{"formula": "LaNaOSe", "sg": "P4/nmm", "xc": "SevenNet-l3i5 (machine-learned potential)", "mean atomic volume [Å³/atom]": 21.4}
{"formula": "Mg2NbPd3", "sg": "P4/mmm", "xc": "PET-OMat-S (machine-learned potential)", "mean atomic volume [Å³/atom]": 16.2}
{"formula": "GeO9Si3Sn", "sg": "C2", "xc": "HSE", "mean atomic volume [Å³/atom]": 11.7}
{"formula": "LiNi3", "sg": "Pm-3m", "xc": "GGA-PBEsol", "mean atomic volume [Å³/atom]": 10.4}
{"formula": "MoSi2Ti3", "sg": "Fmm2", "case": "-1% uniaxial deformation along [010]", "xc": "HSE", "mean atomic volume [Å³/atom]": 14.8}
{"formula": "BiCo2K3O6", "sg": "C2/m", "xc": "r²SCAN", "remark": "not the ground state", "mean atomic volume [Å³/atom]": 13.6}
{"formula": "ordered InGa0.5Al0.5O3", "sg": "P-6m2", "xc": "PET-OMAD-S (machine-learned potential)", "mean atomic volume [Å³/atom]": 11.3}
{"formula": "Cu2O2Sn", "sg": "C2/c", "xc": "HISS", "mean atomic volume [Å³/atom]": 14.1}